First-principles data

[DFT-r2SCAN] hexagonal Hf2Ni12P7 [P-6]: bulk modulus = 210 GPa
[RPBE] tetragonal CaPt8Zn23 [P4/mmm], (111) surface, slab: large (remark: relaxed again to a volume 9% larger than its try's): C adsorption energy (RPBE) = 3.33 eV, O adsorption energy (RPBE) = -0.41 eV, ΔE_C* − ΔE_O* (RPBE) = 3.75 eV
[DFT-r2SCAN] trigonal LiB6N4 [P-3m1]: magnetization M = 0.00 μB per atom
[r2SCAN+rVV10] LaSe2 [P21/c], (11-2) surface: γ_surf = 0.76 J m⁻²
[r2SCAN+rVV10] hexagonal LaB3N4 [P-62c]: calculated density = 5.16 g/cm³, signed distance to the hull of all other phases (positive above) = 99 meV per atom, crystal binding energy relative to isolated atoms = 6.71 eV atom⁻¹
[DFT-r2SCAN] rhombohedral KTlMgSnO4 [R3c]: V/N = 17.6 Å³/atom
[DFT-r2SCAN] orthorhombic Hf3ZrO6 [Cmm2]: formation energy from the elements = -3.34 eV atom⁻¹
[r2SCAN+rVV10] tetragonal CsSn2Br5 [I4/mcm], (114) surface: γ_surf = 0.21 J m⁻²
[DFT-r2SCAN] hexagonal Zr2IrAl3 [P63/mmc]: root-mean-square Fermi speed ⟨v_F²⟩^(1/2) = 3.54 10⁵ m/s, ħω_p,a = 2.18 eV, b-axis plasma energy ħω_p = 2.18 eV, plasma frequency along the c axis = 4.40 eV
[DFT-r2SCAN] monoclinic TlBa2F7 [P21/c]: calculated density = 6.16 g/cm³, signed distance to the hull of all other phases (positive above) = -30 meV per atom, crystal binding energy relative to isolated atoms = 4.61 eV atom⁻¹
[r2SCAN+rVV10] monoclinic NaGdHg30Se8S24 [Cm]: calculated density = 7.47 g/cm³, signed distance to the hull of all other phases (positive above) = 67 meV per atom, crystal binding energy relative to isolated atoms = 2.22 eV atom⁻¹
[HSE06 with spin-orbit coupling where it matters, at 300 K] monoclinic Ga2TaSbO8 [P2/c], carriers: electrons: HSE06 electron DOS mass = 0.46 m_e
[DFT-r2SCAN] orthorhombic CoNi5Sn2 [Amm2]: magnetization M = 0.00 μB per atom
[DFT-r2SCAN] rhombohedral Gd2Ir3Si [R-3m]: maximum local magnetic moment = 7.06 μB, μ_0M_s = 1.58 T, spin polarization ratio at the Fermi energy (absolute value) = 3 %, E(lowest non-FM order) − E(FM) = 9 meV per magnetic atom
[r2SCAN+rVV10] GaAlN2 [Pmc21]: V/N = 10.8 Å³/atom
[DFT-r2SCAN] tetragonal YMnTi2O6 [P42/nmc]: calculated density = 5.12 g/cm³, signed distance to the hull of all other phases (positive above) = 44 meV per atom, crystal binding energy relative to isolated atoms = 6.55 eV atom⁻¹, total density of states (TDOS) at EF = 0.26 per eV per atom
[DFT-r2SCAN] cubic Re3Si4Te3 [Im-3m]: ε∞ (r2SCAN) = 22.41
[DFT-r2SCAN] Sr2La3In2TaO12 [P21/c], (110) surface: γ_surf = 1.07 J m⁻²
[r2SCAN+U] orthorhombic InVI3 [Cmcm] (remark: the magnetic order is undecided): magnetization M = 0.00 μB per atom
[r2SCAN+rVV10] In4SnSe2S6 [R3m], interstitial Ag (remark: may include the filling of a band): Ag binding energy (one added atom) = 0.34 eV
[r2SCAN+rVV10] trigonal BaMg2Sb2 [P-3m1]: formation energy from the elements = -0.96 eV atom⁻¹
[G₀W₀@r2SCAN] monoclinic Li2TlCa4InO8 [P2]: calculated G₀W₀ gap = 3.77 eV
[DFT-r2SCAN] hexagonal In2Nb5N6 [P-6m2]: maximum local magnetic moment = 0.23 μB, μ_0M_s = 0.00 T, spin polarization ratio at the Fermi energy (absolute value) = 0.00 %, E(lowest non-FM order) − E(FM) = -5 meV per magnetic atom
[DFT-r2SCAN] orthorhombic Zn25Be2S26 [Imm2], (112) surface: γ_surf = 0.54 J m⁻²